With HSE06 ΔSCF on r²SCAN geometries, we obtain for Au on Si's site next to Se on Si's site in diamond cubic Si [Fd-3m] (charge -1, atom: Se with 3 Si at 2.42 Å and 1 Au at 2.73 Å, part of the defect) (remark: such values missed their lab check, which had only other elements; one k-point can split like atoms by about 0.3 eV; less sure, as charge may have moved towards the hole) a core-level Se 3d binding-energy shift (relative to Se on Si's site at charge 0) of 0.08 eV.
Calculations on nitrogen on the selenium site (NSe) in ZnSe (charge -1, atom: Se with 4 Zn at 2.44 to 2.55 Å, 3.9 Å from the defect) with PBEsol ΔSCF on r²SCAN geometries (remark: such values missed their lab check, which had only other elements) yield a core-level Se 3d binding-energy shift (relative to the perfect crystal) of -0.39 eV.